rev-vdW-DF2//r2SCAN+rVV10 run on Si(111):H (1 H per top Si), etch step (*Si)GeH2(OH) → *SiH + GeH(OH)(g) (GeH(OH) leaving), 1.15 nm² slab model (remark: r2SCAN+rVV10 missed its lab check on barriers) finished: activation barrier = 1.35 eV, reverse barrier height measured from the adsorbed product state = 0.43 eV, overall Ea (max. rise from any state to a later one, incl. desorption) = 1.35 eV
rev-vdW-DF2//r2SCAN+rVV10 run on W(110), with half a layer of O in threefold hollows (2×1), reaction HfCp(NMe2)3 → C11H22HfN3* + H* (by C-H scission, on the surface's metal atoms; HfCp(NMe2)3 = (cyclopentadienyl)tris(dimethylamido)hafnium), 1.13 nm² cell (remark: r2SCAN+rVV10 missed its lab check on barriers; crowded by its periodic images) finished: energy barrier with respect to the adsorbed state = 0.91 eV, TS energy relative to separated reactants = -0.60 eV
optB88-vdW//r2SCAN+rVV10 run on SiOCH model surface of methylated a-SiO2 (2.8 Si-CH3/nm², 1.4 OH/nm²), reaction [C2H3O2]* + Ru(acac)3 → acac* + [C2H3O2]Ru(acac)2 (Ru(acac)3 = tris(acetylacetonato)ruthenium) at a full inhibitor layer of acetic acid (bound by AcOH + OH* → C2H3O2* + H2O; 0.7 per nm²), slab cell with a surface area of 1.45 nm² (remark: not checked against measurements; a higher saddle may lie on the way; an unconfirmed saddle; crowded by its periodic images; one patch of a glass that a learned potential made; the slab may have a lower form) finished: energy barrier with respect to the adsorbed state = 2.50 eV
RPBE//r2SCAN+rVV10 run on clean Si(001)-2×1, reaction PH3(g) → PH2* + H* (dissociative adsorption; PH2 goes to the Si atom and H to the As atom) at the two atoms of one dimer (bare Si and bare As), 2.36 nm² cell (remark: r2SCAN+rVV10 missed its lab check on barriers; a higher saddle may lie on the way; the adsorbed state is at another site) finished: activation energy with respect to the adsorbed reactant = 1.20 eV
RPBE//r2SCAN+rVV10 run on Ru(0001) (clean surface), reaction OctSH → C8H17S* + H* (by C-H scission; OctSH = 1-octanethiol), slab cell with a surface area of 1.57 nm² (remark: r2SCAN+rVV10 missed its lab check on barriers; crowded by its periodic images) finished: energy barrier with respect to the adsorbed state = 0.82 eV
HSE06-D3(BJ)//r2SCAN+rVV10 run on otherwise clean Ge(001)-(2×1) with a Si top layer, reaction Cl* + H* → HCl(g) (recombinative desorption) at neighbouring atoms of two dimers in one row (Si-Cl and Si-H), lateral cell area of 2.56 nm² (remark: r2SCAN+rVV10 missed its lab check on barriers; a state with two lone dangling bonds may have a lower, spin-polarized form; the saddle may be that of another motion) finished: reaction barrier = 2.30 eV, activation energy of the reverse reaction starting from the adsorbed products = 0.03 eV, effective energy barrier including the desorption step (largest climb from any state to any later state) = 2.67 eV
rev-vdW-DF2//r2SCAN+rVV10 run on Ge(100)-(2×1), with one H on each dimer atom, reaction Ge-H* + BCl3 → Ge-BCl2* + HCl, 1.28 nm² cell (remark: r2SCAN+rVV10 missed its lab check on barriers) finished: energy barrier with respect to the adsorbed state = 1.29 eV, TS energy relative to separated reactants = 1.01 eV
r2SCAN+rVV10 run on TiN(111) ending in a complete oxygen layer at the would-be nitrogen sites, with every third O atom bonded to H, reaction O-H* + MoO2Br2 → O-MoO2Br* + HBr, slab cell with a surface area of 0.93 nm² (remark: this method missed its lab check on barriers; crowded by its periodic images; the adsorbed molecule is an ion; the path was followed in a higher electronic state) finished: energy barrier with respect to the adsorbed state = 1.04 eV
rev-vdW-DF2//r2SCAN+rVV10 run on H-covered AlN(000-1), reaction In(CH3)3(g) + H* → In(CH3)2* + CH4(g) (exchange with a surface group; the molecule's C atom bonds to the surface group's H atom, and the rest of the molecule stays on the surface) at a surface N atom, H on three top atoms in four, 1.00 nm² cell (remark: not checked against measurements) finished: activation energy with respect to the adsorbed reactant = 1.24 eV, transition state energy with respect to the isolated reactants = -0.28 eV, activation energy of the reverse reaction starting from the adsorbed products = 1.09 eV
RPBE//r2SCAN+rVV10 run on Co(0001) (clean surface), reaction Ru(EtCp)2 → C14H17Ru* + H* (by C-H scission; Ru(EtCp)2 = bis(ethylcyclopentadienyl)ruthenium), slab cell with a surface area of 0.84 nm² (remark: r2SCAN+rVV10 missed its lab check on barriers; a lower, reacted state exists; crowded by its periodic images; the saddle may be that of another motion) finished: energy barrier with respect to the adsorbed state = 1.28 eV
rev-vdW-DF2//r2SCAN+rVV10 run on (0001) surface of GaN, hydrogen-terminated away from the reaction site, reaction NH3(g) + C2H5* → NH2* + C2H6(g) (exchange with a surface group; the molecule's H atom bonds to the surface group's C atom, and the rest of the molecule stays on the surface) at a surface Ga atom, three-quarters of the surface atoms H-terminated, an adjacent Ga among them, A = 1.05 nm² per cell (remark: not checked against measurements) finished: activation energy with respect to the adsorbed reactant = 1.78 eV, transition state energy with respect to the isolated reactants = 0.07 eV, activation energy of the reverse reaction starting from the adsorbed products = 1.07 eV
r2SCAN+rVV10 run on hydroxylated monoclinic ZrO2(-111) surface with a bridging OH density of 4.5 nm⁻², reaction (O)2Zr(NMe2)2* + H2O → (O)2Zr(NMe2)(OH)* + HNMe2 (co-reactant's ligand exchange; following O-H* + Zr(NMe2)4 → O-Zr(NMe2)3* + HNMe2 and then O-H* + O-Zr(NMe2)3* → (O)2Zr(NMe2)2* + HNMe2; the grafted Zr is bonded to four O of the surface), lateral cell area of 1.33 nm² (remark: this method missed its lab check on barriers; a higher saddle may lie on the way; the saddle covers only a later part of the step) finished: energy barrier measured from the start of the path = 0.21 eV, transition state energy with respect to the isolated reactants = -1.34 eV, Ea,rev (from an intermediate) = 0.26 eV, effective energy barrier including the desorption step (largest climb from any state to any later state) = 1.59 eV